Computed values

Compound; Symmetry; Functional; Remark; B/G ratio; Longitudinal wave speed cL [km/s]; Shear wave velocity [km/s]; Average sound velocity [km/s]; ΘD [K]; κ_min [W m⁻¹ K⁻¹]; experiment
Co₃Fe₂Ca₂C₄; Fmmm, orthorhombic; r2SCAN; metallic, and in good metals electrons carry most of the heat; 1.78; 7.62; 4.32; 4.80; 652; 1.9; -
InNbPd₂; P4/mmm, tetragonal; r2SCAN; metallic, and in good metals electrons carry most of the heat; 2.88; 4.81; 2.34; 2.63; 306; 0.81; -
PdY₂GeSi; C2/m, monoclinic; r2SCAN; metallic, and in good metals electrons carry most of the heat; 1.67; 5.43; 3.13; 3.48; 379; 0.87; -
ZrMgO₃; R3̄, rhombohedral; r2SCAN; -; 2.02; 7.43; 4.06; 4.53; 595; 1.7; -
WRbOBr₄; C2/m, monoclinic; r2SCAN+U+rVV10; -; 1.47; 3.15; 1.88; 2.09; 206; 0.42; -
RhCaPN; P4/nmm, tetragonal; r2SCAN; metallic, and in good metals electrons carry most of the heat; 1.86; 6.86; 3.84; 4.28; 517; 1.3; -
AuAgP₃; C2/m, monoclinic; r2SCAN; -; 3.16; 4.12; 1.94; 2.19; 242; 0.61; -
Pd9CuSb2; P4/mmm; r2SCAN; metallic, and in good metals electrons carry most of the heat; 3.52; 4.50; 2.04; 2.30; 275; 0.77; -
ZnCu₃Sr; Imma, orthorhombic; r2SCAN; metallic, and in good metals electrons carry most of the heat; 2.59; 4.03; 2.04; 2.28; 255; 0.64; -
Al₃La₃Si; Imm2, orthorhombic; r2SCAN; metallic, and in good metals electrons carry most of the heat; 1.49; 4.80; 2.86; 3.16; 314; 0.65; -
inverse spinel Co₂NiO₄; Imma, orthorhombic; r2SCAN+U; -; 2.71; 7.20; 3.58; 4.02; 568; 1.8; -
Ba5Mg2Sb5F; Cmcm; r2SCAN+rVV10; -; 1.58; 3.66; 2.14; 2.37; 218; 0.42; -
MgFe2B4; Immm; r2SCAN; metallic, and in good metals electrons carry most of the heat; 1.15; 9.22; 5.85; 6.43; 939; 2.8; -
Na9Sn4; P63/mmc; r2SCAN; metallic, and in good metals electrons carry most of the heat; 1.77; 3.32; 1.89; 2.10; 206; 0.43; -
Al₃NiSc; Pnma, orthorhombic; r2SCAN; metallic, and in good metals electrons carry most of the heat; 1.73; 7.08; 4.04; 4.49; 529; 1.3; -
SnRuMg₂; P6₃/mmc, hexagonal; r2SCAN; metallic, and in good metals electrons carry most of the heat; 2.34; 4.97; 2.59; 2.90; 322; 0.79; -
YSr₈; I4/mmm, tetragonal; r2SCAN; metallic, and in good metals electrons carry most of the heat; 2.16; 2.82; 1.51; 1.69; 134; 0.23; -
Mn₆DyGe₆; P6/mmm, hexagonal; r2SCAN; metallic, and in good metals electrons carry most of the heat; 1.38; 5.69; 3.46; 3.82; 466; 1.2; -
bixbyite-type Al₂O₃; -; r2SCAN; -; 1.65; 10.5; 6.06; 6.73; 972; 3.0; "Al2O3 (corundum, R-3c): longitudinal speed of sound = 11 km/s (mean value for mineral); Al2O3 (phase not stated): Debye temperature = 923 K (approximate); Al2O3 (sapphire, R-3c): transverse speed of sound = 6.42 km/s"
Pt₃RhLa₄; Pmm2, orthorhombic; r2SCAN; metallic, and in good metals electrons carry most of the heat; 4.05; 3.35; 1.44; 1.63; 166; 0.41; -
Sr2CoRhIn4; Amm2; r2SCAN; metallic, and in good metals electrons carry most of the heat; 1.83; 3.49; 1.96; 2.19; 224; 0.49; -
CrAlSe₃; Cmc2₁, orthorhombic; r2SCAN+rVV10; -; 1.87; 3.84; 2.14; 2.39; 252; 0.57; -
AuCaSr₂Ba; P4/mmm, tetragonal; r2SCAN; metallic, and in good metals electrons carry most of the heat; 1.87; 2.95; 1.65; 1.83; 152; 0.27; -
Ta2MnNi9; P4/mmm; r2SCAN; metallic, and in good metals electrons carry most of the heat; 2.10; 5.68; 3.06; 3.42; 447; 1.3; -
RhNiB; C2/m, monoclinic; r2SCAN; metallic, and in good metals electrons carry most of the heat; 3.63; 6.06; 2.72; 3.07; 424; 1.4; -
In₆Ni₃La; Pmmn, orthorhombic; r2SCAN; metallic, and in good metals electrons carry most of the heat; 1.92; 4.17; 2.31; 2.58; 282; 0.66; -
Sn₃AlLa₄; Pmm2, orthorhombic; r2SCAN; metallic, and in good metals electrons carry most of the heat; 1.82; 4.01; 2.26; 2.51; 236; 0.47; -
ferroelectric RDP (RbH₂PO₄); -; r2SCAN; -; 2.01; 3.98; 2.18; 2.43; 305; 0.83; -
C4H8CoO7; P-1; r2SCAN+U+rVV10; -; 2.57; 5.14; 2.60; 2.92; 416; 1.3; -
C₁₄H₁₅NOS; Pc, monoclinic; r2SCAN+rVV10; -; 2.45; 3.81; 1.96; 2.20; 310; 0.97; -
Pt₇HfCa₂P₃; I4̄m2, tetragonal; r2SCAN; metallic, and in good metals electrons carry most of the heat; 2.90; 4.33; 2.11; 2.37; 273; 0.71; -
TiHf₃Ba₄O₁₂; Amm2, orthorhombic; r2SCAN; -; 1.54; 6.18; 3.65; 4.04; 496; 1.3; -